Calculated properties

We ran r²SCAN on barium lutetium tantalate in Fm3̄m, no. 225 and found that its Vzz at the Ba nucleus is 0.00 ×10²¹ V/m², its Vzz at the Lu nucleus is 0.00 ×10²¹ V/m², its Vzz at the Ta nucleus is 0.00 ×10²¹ V/m², its Vzz at the O nucleus is -0.27 ×10²¹ V/m², its η of the EFG at O is 0.00 and its O NQCC (absolute value) is 0.167 MHz. When Zn₃BeO₄ in I4̄2m, no. 121 is calculated with r²SCAN, the B0 is 166 GPa. When RbUGeO5 in C2/c is calculated with r²SCAN+U, the m*_DOS (electrons) is 6.5 mₑ, the effective DOS Nc (T = 300 K) is 4.2e+20 cm^-3, the energy offset of the next same-spin conduction band is 0.07 eV, the hole density-of-states effective mass is 36 mₑ, the Nv at 300 K is 5.4e+21 cm^-3 and the splitting between the top valence band and the next same-spin band is 1.00 eV. We ran r²SCAN on LaAg₅ in P6/mmm, no. 191 and found that its Bader volume averaged over La sites is 23.3 Å³ and its Bader volume averaged over Ag sites is 21.2 Å³. We ran r²SCAN on Mg₃Zn₂Ga₉ in Immm, no. 71 and found that its reflectance at a wavelength of 450 nm is 78 %, its reflectance at a wavelength of 550 nm is 78 %, its reflectance at a wavelength of 633 nm is 75 % and its reflectance at a wavelength of 650 nm is 75 %. When LiAcIrO₅ in C2/c, no. 15 is calculated with r²SCAN, the hole eff. mass (7° from bc-plane normal) is 1.6 mₑ, the hole effective mass along the b axis is 2.4 mₑ and the hole effective mass mh* at 7° from [001] is 6.0 mₑ. When Mn2Pt3Ga in C2/m is calculated with r²SCAN, the magnetic polarization J is 0.58 T and the degree of spin polarisation at the Fermi energy is 0.0 %. We ran r²SCAN on Cs2V2O6·H2O in Pbcm and found that its m*_DOS (electrons) is 12 mₑ, its effective DOS Nc (T = 300 K) is 1.1e+21 cm^-3, its energy separation between the two lowest conduction bands is 0.00 eV, its effective hole mass is 15 mₑ, its hole density-of-states effective mass is 14 mₑ and its Nv at 300 K is 1.3e+21 cm^-3.